A neutral Rb vacancy in Rb2SeCl6 in Fm-3m (36-atom cell) was studied in PBEsol, where its net spin moment of the cell equals 0.999 μB and its largest spin moment on one atom equals 0.034 μB.
Re substituting for Si (site 4 of 5) in 15R-SiC in R3m (1 in 35) was studied in r2SCAN+D3(BJ), where its net spin moment of the cell equals 1 μB and its largest spin moment on one atom equals 0.523 μB.
Within HSE06, the Rh_Ge defect in cristobalite-like GeSe2 in I-42d (1 out of 10) is found to have a net spin moment of the cell of 1 μB and a largest spin moment on one atom of 0.473 μB.
The neutral V_In defect in Al2GaInP4 in P-4m2 (32-atom simulation cell) was studied in r2SCAN+D4 (remark: doubtful: the moment doesn't fit the electron count, so bands are partly filled on this k-mesh), where its net spin moment of the cell equals 2 μB and its largest spin moment on one atom equals 0.260 μB.
Within PBEsol, a neutral Mg vacancy (5-fold site) in Mg3MnN3 in Cmcm (28-atom cell) is found to have a net spin moment of the cell of 1.959 μB and a largest spin moment on one atom of 1.489 μB.
Within HISS, the neutral V_Co defect (next to 12 Co) in Co7Ir in Fm-3m (32-atom simulation cell) (remark: doubtful) is found to have a net spin moment of the cell of 60.63 μB.
Within r2SCAN+rVV10, a neutral O interstitial in MgMnAu14 in P4/mmm (32-atom cell) (remark: doubtful) is found to have a net spin moment of the cell of 9.238 μB.
Within r2SCAN+rVV10, the Te_I defect in I2OSr2 in Ibam (1 out of 12) is found to have a net spin moment of the cell of 1 μB and a largest spin moment on one atom of 0.593 μB.
The Sb_S defect (site 1 of 4) in Hg3S4Se2Zn3 in Pmm2 (1 out of 8) was studied in optB88-vdW (remark: doubtful), where its net spin moment of the cell equals 0.485 μB and its largest spin moment on one atom equals 0.196 μB.
The In_Sr defect in AlNbO6Sr2 in Fm-3m (1 out of 8) was studied in rMS-RPBEl, where its net spin moment of the cell equals 0.999 μB and its largest spin moment on one atom equals 0.509 μB.
The neutral V_Ga defect (site 6 of 7) in As6Ga7P in Cm (42-atom simulation cell) was studied in DD-PBE0 (remark: doubtful), where its net spin moment of the cell equals 3 μB.
The I_Se defect (next to 3 Cr and 1 Cu) in AlCr4CuSe8 in F-43m (12.5% I substitution) was studied in LDA (remark: doubtful: the moment doesn't fit the electron count, so bands are partly filled on this k-mesh), where its net spin moment of the cell equals 12.62 μB and its largest spin moment on one atom equals 2.900 μB.
Within r2SCAN, the neutral Sn_Sr defect in FeLaO6SnSr in Pc (40-atom simulation cell) (remark: not the ground state) is found to have a net spin moment of the cell of 20 μB and a largest spin moment on one atom of 4.050 μB.
Ru substituting for Pt in L12 Fe3Pt in Pm-3m (1 in 8) was studied in WC (remark: doubtful), where its net spin moment of the cell equals 65.31 μB.
The Ga_Zn defect in CN2Zn in I-42d (1 out of 12) was studied in PBEsol, where its net spin moment of the cell equals 1 μB and its largest spin moment on one atom equals 0.178 μB.
The neutral V_Co defect in Co2NiRb2S4 in Fmmm (36-atom simulation cell) was studied in vdW-DF2, where its net spin moment of the cell equals 9.004 μB and its largest spin moment on one atom equals 1.125 μB.